{"compound": "LiSbO2", "space_group": "P4mm, no. 99", "system": "uniaxial strain ∥ [110]: -0.8%", "method": "GW (G0W0 from PBE)", "calculated band gap [eV]": 2.50}